Simulation summary

r2SCAN+rVV10 run on Pt₄CuSb₃ in Cmcm finished: formation energy = -0.3 eV per atom
DFT (r2SCAN) run on (331) ScIr₆Sn surface in Fm-3m finished: specific surface energy = 2.2 J/m^2
DFT (r2SCAN) run on Co2Pt in P-3m1 finished: largest site-resolved magnetic moment = 2.04 μ_B, magnetization = 1.25 T, abs(P(E_F)) = 59 %, energy of the lowest non-ferromagnetic order relative to the ferromagnetic state = 46 meV per magnetic atom
DFT (r2SCAN) run on MoCuSi2 in C2/c finished: net magnetization = 0.0 Bohr magnetons per atom
DFT (r2SCAN) run on Pt₉Si in Cmcm (remark: the magnetic order is undecided) finished: largest site-resolved magnetic moment = 0.34 μ_B, magnetization = 0.08 T, abs(P(E_F)) = 16 %, energy of the lowest non-ferromagnetic order relative to the ferromagnetic state = 0.0 meV per magnetic atom
r2SCAN+U run on CoAuO₃ in P-1, spin-restricted finished: calculated electronic band gap = 0.0 eV
RPBE against the same mixture run on Ba2NiThO6 in Fm-3m, compare: mixture finished: E_RPBE(compound) − E_RPBE(competing-phase mixture) = 91 meV atom⁻¹
r2SCAN+U run on K₂Co(SeO₃)₂ in C2/m (remark: the magnetic order is undecided) finished: net magnetization = 0.3 Bohr magnetons per atom
DFT (r2SCAN) run on TiS in P-6m2 finished: bulk modulus K = 149 GPa
r2SCAN+U+rVV10 run on CrSi₄O₁₁ in P1 finished: net magnetization = 0.0 Bohr magnetons per atom
r2SCAN+rVV10 run on YScHfSe₅ in Cmc2₁ finished: D_calc = 6.06 g/cm3, decomposition energy (negative if stable) = 47 meV atom⁻¹, atomization energy per atom = 5.43 eV per atom
PET-MAD, harmonic, on a structure that the potential relaxed and DFT didn't run on Cu5Se3 in P42/mnm finished: lowest Γ-point optical phonon frequency from a machine-learned potential (negative if imaginary) = 43 cm^-1, ML-potential frequency of the top Gamma-point phonon excluding the LO shift = 215 cm^-1, phonon ω_min over cell-doubling q (ML potential, < 0 if imaginary) = 23 cm^-1, largest imaginary phonon frequency from a machine-learning potential (given as negative, 0 if none) = 0 cm^-1, highest phonon wavenumber calculated with a machine-learning force field = 217 cm^-1, first moment of the normalised phonon DOS from a machine-learned potential = 131 cm^-1
hybrid DFT (HSE06) run on RbAgFeF₆ in I-4m2 finished: calculated electronic band gap = 2.6 eV
r2SCAN+rVV10 run on VAu5BeSb3 in P4/m finished: formation energy = 0.0 eV per atom
DFT (r2SCAN) run on Sr₃N₂ in Ia-3 finished: D_calc = 4.20 g/cm3, atomization energy per atom = 3.65 eV per atom
DFT (r2SCAN) run on LaYH₄ in P4/mmm (remark: the crystal is unstable) finished: energy cost of H₂ loss = 2.14 eV per molecule
DFT (r2SCAN) run on Ti₂Si₅ in Cmcm finished: D_calc = 3.79 g/cm3, decomposition energy (negative if stable) = 60 meV atom⁻¹, atomization energy per atom = 5.08 eV per atom, electronic DOS g(E_F) = 0.25 per eV per atom
r2SCAN+U run on La2VO5 in P21/m finished: largest site-resolved magnetic moment = 0.73 μ_B, magnetization = 0.00 T, energy of the lowest non-ferromagnetic order relative to the ferromagnetic state = -10 meV per magnetic atom
DFT (r2SCAN) run on SrBi₂Se₄ in R-3m, spin-restricted finished: calculated electronic band gap = 1.1 eV
DFT (r2SCAN) run on Cd₂Ru₂O₇ in Fd-3m finished: formation energy = -1.2 eV per atom
r2SCAN+rVV10 run on CuAu₂TiSe₄ in Pm finished: volume = 22 Å^3/atom
r2SCAN+DMFT at 600 K with a fixed double counting, paramagnetic run on Zr₂TiCo₃NiSn₃ in P3m1, double counting: fixed, bands: r2scan, kelvin: 600 finished: charge gap of the paramagnetic DMFT solution = 0.0 eV, maximum persistent local magnetic moment along one axis in the paramagnetic state (DMFT) = 0.71 μ_B, largest DMFT instantaneous local moment m_inst along the spin quantisation axis = 1.56 μ_B
hybrid DFT (HSE06) run on MgIn₂Se₄ in I-4 finished: volume = 29 Å^3/atom
hybrid DFT (HSE06) run on KAuO₂ in P2₁/c finished: calculated electronic band gap = 2.5 eV